First-principles data

Li2CO3 (space group C2/m) / DFT-PBEsol / orientationally averaged electronic relative permittivity εr,∞: 2.688 / isotropically averaged refractive index n(λ → ∞): 1.639 [measured: Li2CO3 (monoclinic, C2/c): refractive index 1.43 (at 589 nm, lower of two listed values)]